Ga2 Ge1 Pd8 [#71] | r2SCAN | average volume per atom: 15 Å³ per atom
As2 Ba2 N1 Ni2 [#2] | r2SCAN | average volume per atom: 21 Å³ per atom